Calculated properties

r²SCAN gives Y3Ni4Ga4 in Immm a shear modulus of 32 GPa and a Young's modulus of 88 GPa. r²SCAN+rVV10 predicts that ordered In0.5Ga0.5As0.5P0.5 in R3m has a shear modulus of 38 GPa and a Young's modulus of 98 GPa. r²SCAN predicts that Ca5Sb2Te2 in C2/m has a shear modulus of 16 GPa and a Young's modulus of 41 GPa. r²SCAN predicts that Ti3Ni2Zn3 in R-3m has a shear modulus of 46 GPa and a Young's modulus of 125 GPa. r²SCAN+U predicts that manganese(II) arsenate in P21/c has a shear modulus of 32 GPa and a Young's modulus of 84 GPa. r²SCAN predicts that K4ZnW3O12 in P-1 has a shear modulus of 14 GPa and a Young's modulus of 36 GPa. r²SCAN+rVV10 gives CdVO3Cl in Pnma a shear modulus of 24 GPa and a Young's modulus of 63 GPa. r²SCAN gives BiNiSe in P213 a shear modulus of 46 GPa and a Young's modulus of 118 GPa.